DFT results

PET-MAD-S 1.6 (machine-learned potential) predicts that spinel ZnTi2O4 (+1% biaxial strain in the (111) plane) has an energy relative to the unstrained cell of 1.421 meV/atom and a mean in-plane stress, positive in tension of 2.190 GPa.

PET-OMAD-S (machine-learned potential) gives hexagonal W2GaC (space group P63/mmc) a lowest optical phonon at the zone centre (negative if imaginary) of 55.33 cm⁻¹.

SOGGA gives Cs2PdH6 (space group Fm-3m) an elastic constant C44 of 5.63 GPa, a Poisson's ratio (Hill average) of 0.320, a longitudinal speed of sound in a polycrystal of 2.400 km/s, a transverse speed of sound in a polycrystal of 1.236 km/s and an elastic Debye temperature of 154.0 K.

WC predicts that monoclinic ScHOSe (space group P21/m) has a mean electron mass of 1.17 m_e.

DFT-PBEsol gives tetragonal In2AlP2As (space group I4/mmm) a lattice constant a of 3.805 Å, a lattice constant c of 16.25 Å, a density of 5.553 g/cm³ and a mean distance to the nearest neighbour of 2.628 Å.

DFT-HSE06 predicts that rhombohedral PtSe (space group R-3m) has a density of states within about 0.2 eV of the Fermi level of 0.412 states/eV per atom and a mean Fermi velocity of 7.998 10⁵ m/s.

DFT-HSE06 gives monoclinic TaNbIr10 (space group C2/m) a bulk modulus of 363 GPa.

EAM (force field) predicts that tetragonal AgPtCuAl5 (space group P4mm) (-1.5% uniaxial strain along [001]) (remark: doubtful: it relaxed to a cell whose proportions differ from the given one's by over 8%) has an energy relative to the unstrained cell of 0.691 meV/atom and a uniaxial stress, positive in tension of -0.969 GPa.